Computed values

- Pd2RhTe6 (space group P-31m): r²SCAN+rVV10 unscreened plasma energy of free electrons 4.61 eV, least unscreened plasma energy over polarisations 4.00 eV, lowest plasmon 18.51 eV, plasmonic quality −ε1/ε2 at 633 nm 0.38, sunlight absorbed by an opaque piece 33 %, daylight through a 10 nm film 19 %
- ordered AuInSe₁.₅S₀.₅ (space group C2): r²SCAN+rVV10 band centre from the valence band top (filled shells, Se 4p) -2.47 eV, electrons per atom (filled shells, S 3p) 4.7, band centre from the valence band top (filled shells, S 3p) -3.53 eV
- Cu6 Mn1 Zn5 (space group Immm): r2SCAN meta-GGA nearest neighbours (Cu–Zn) 2.51 Å, nearest neighbours (Mn–Cu) 2.57 Å
- Na3CdSbSe4 (space group P21/c): HSE06 hybrid DFT computed least direct gap 2.80 eV, computed band gap with spin-orbit coupling 2.53 eV, computed least direct gap with spin-orbit coupling 2.72 eV
- Cr1 Er1 O6 Te1 (space group P3̄1c): r²SCAN+U electron effective mass 0.87 electron masses
- Y3Mg7Ir4 (space group C2/m): r2SCAN meta-GGA resistivity times mean free path along worst axis 30.1 ×10⁻¹⁶ Ω m²
- Na2PbUBr8 (space group P2/m): r²SCAN+U effective density of valence states at 300 K 7.7e+19 per cm³, distance to the next valence band of its spin 0.41 eV, distance to the valence top of the other spin 0.02 eV
- As2 Sb1 Sc6 Te3 (space group C2/m): r2SCAN meta-GGA elastic constant (C46) -7.3 GPa